Simulation summary

According to LDA, Sr2Ti2Bi2OF2 (I4/mmm) has a DOS within ~0.2 eV of E_F of 0.398 states/eV per atom.
At the GGA-PBEsol level, B20 PtAl (-2.4% uniaxial strain parallel to [001]) shows a DOS within ~0.2 eV of E_F of 0.197 states/eV per atom, an E(ε) − E(0) of 6.421 meV per atom and a tension-positive uniaxial stress of -5.872 GPa.
At the BEEF-vdW level, MoNiAg2Al6 (Amm2) shows a DOS within ~0.2 eV of E_F of 0.332 states/eV per atom.
According to GGA-PBEsol, CrMoIr2 (P2/m) (lattice fixed to that of CrFeIr2) has a DOS within ~0.2 eV of E_F of 0.695 states/eV per atom.